[HSE06 ΔSCF on r²SCAN+rVV10 geometries] bare β-Si3N4(0001), Ge atom (bonded to 4 H) of intact adsorbed GeH4, coverage 0.67 per nm² (remark: not checked against measurements; the surface is metastable, as it has a lower form; a 3p hole stands in for the 3d one; at best metastable, as a reacted form is lower): core-level Ge 3d5/2 binding-energy shift (relative to Ge bonded to 4 H in gaseous GeH4) = -0.12 eV
[r2SCAN meta-GGA] non-crystalline In-Zn oxide of metal composition In:Zn = 1:2, O atom (bonded to 1 In and 4 Zn; 2.67 Å from the defect) at an O vacancy holding one H (charge +1; as H on metal; the missing O was bonded to 3 Zn; nearest metals Zn at 1.7 Å, Zn at 1.8 Å, Zn at 2.7 Å, Zn at 2.9 Å and Zn at 3.2 Å) (remark: such values missed their lab check; a learned potential made the glass): quadrupole coupling C_Q of ¹⁷O = -1.59 MHz, field-gradient asymmetry η = 0.06
[r²SCAN+rVV10] bare rhodium (111) substrate, gain peak (mostly the C-O stretch of CO bonded to Ni and Rh) in the infrared difference spectrum (after less before, reacting groups only, field normal to the surface, 20 cm-1 line width) of the step Ni(CO)4 → Ni(CO)3* + CO*, 1.0 nm² supercell (remark: not checked against measurements; the product may have lower forms): infrared intensity gained (per cell, as that of one line of the same height) = 92 km/mol
[PBEsol on r²SCAN+rVV10 geometries] free-standing ZrO₂ slab (parent phase: polar orthorhombic Pca21, orientation: (011), cation layers: 8), c as polar axis, both surfaces N-substituted, each with 1 × 2 N replacing 1 × 3 O per 38 Å² (remark: not checked against measurements): vacuum level at the polarization's positive face minus that at its negative face = -0.49 eV
[r²SCAN+rVV10 with HSE06 band edges] BiSbTe₃ [P2/m], Pd at an interstitial site, ordered alloy, at the chemical-potential limit that minimizes the defect formation energy, μ_Pd = -0.87 eV referenced to the element (remark: an unsure finite-size correction; a lower state may be missing; not checked against measurements): formation energy with Fermi level at valence band top (charge +2) = 1.50 eV, formation energy with Fermi level at valence band top (charge 0) = 1.09 eV, formation energy with Fermi level in mid gap = 1.09 eV
[transition-state theory on r²SCAN+rVV10] amorphous Hf2Si2O5N2, reaction Si-O + NH3 → Si-NH2 + H-O of one molecule with one Si-O bond, at one 1.6 Å bond picked as typical, with the attacked Si bonded to 2 O and 2 N, and the leaving O to 1 Si and 2 Hf at angles of 94° and 154° to the bond (remark: not checked against measurements; a learned potential made the glass; other bonds change too; may be several orders of magnitude too high; the search is unsure in glasses with a metal; the highest of 3 saddles; includes the molecule's move from another atom, where it may react more easily; rough, as the saddle's unstable mode wasn't resolved; a higher saddle may lie on the way; no tunnelling or back reaction): log10 of the rate constant in s⁻¹ (once the molecule is beside the bond, 25 °C) = -23.9
[rev-vdW-DF2] clean Si₀.₅Ge₀.₅(001) (2 × 1), band of the symmetric C-H stretch of CH3 bonded to Si (one mode per cell) at the reacting site after the step SiH3CH3(g) → SiH2CH3* + H* (at the two atoms of one dimer (bare Si and bare Si)), 2.5 nm² supercell (remark: not checked against measurements; the product may have lower forms): infrared intensity (per cell, field normal to the surface) = 0.1 km/mol
[optB88-vdW//rev-vdW-DF2] hydrogen loss from adsorbed SiH₂I₂ (SiH₂I₂* → SiHI₂* + H*) on the Si-terminated C54-TiSi₂(111) slab carrying 3.7 preadsorbed N(CH₃)₂/nm², 1.36 nm² surface supercell (remark: the same calculation in rev-vdW-DF2 missed its lab check on clean surfaces' barriers): energy of the transition state relative to the gas-phase reactant = 0.43 eV
[LAK on r²SCAN geometries] a-InGaZnO (In:Ga:Zn = 5:1:3), O atom (bonded to 2 In and 1 Ga; 3.40 Å from the defect) at an O vacancy (charge 0; the missing O was bonded to 4 In; nearest metals In at 1.8 Å, In at 1.9 Å, In at 1.9 Å, In at 3.6 Å and In at 3.7 Å) (remark: such values missed their lab check; a learned potential made the glass): quadrupole coupling C_Q of ¹⁷O = 4.26 MHz
[rev-vdW-DF2] RhCl(CO)2 adsorbed on Si-terminated MnP-type RhSi(011) (axes b < a < c) precovered with 7.6 Cl per nm², 1.58 nm² cell (remark: the layer rearranges into a higher form than its reference, and a lower one may exist; an adsorbed state may be short-lived): shortest bond from adsorbate Rh to surface Si = 2.31 Å, shortest bond from adsorbate Rh to surface Rh = 2.69 Å, shortest bond from adsorbate C to surface Rh = 2.10 Å, shortest bond from adsorbate Cl to surface Si = 2.14 Å, longest Rh-C bond length within the adsorbate = 2.00 Å, longest C-O bond length within the adsorbate = 1.17 Å
[harmonic transition-state theory on rev-vdW-DF2] the reaction Ru(cod)(CO)3* → Ru(cod)(CO)2* + CO* on Ru(0001) precovered with 10.1 H per nm², 1.59 nm² cell, cod: 1,5-cyclooctadiene (remark: this method missed its lab check on clean surfaces' barriers; the search may have missed a lower arrangement of the layer; may be too fast, as any rise to the separated fragments isn't counted): log10 of the reaction probability per collision from the gas (300 °C, if the layer doesn't block it) = 0.0
[r²SCAN+rVV10] amorphous SiO₂ surface with 4.1 OH groups per nm², band of the Si-O stretch of OH bonded to Si (mixed with the Si-O stretch of O bonded to Hf and Si; the higher in wavenumber of 2 such; one mode per cell) at the reacting site after the step O-H* + O-HfI3* → (O)2HfI2* + HI (earlier: HfI4 binds at O-H and loses I as HI), 1.5 nm² supercell (remark: one small patch, and a learned potential made the glass; the product may have lower forms): mean length of the stretching bonds = 1.605 Å, Cartesian force constant between the bond's two atoms (along the bond) = 29.7 eV/Å², share of the named motion in the band = 45 %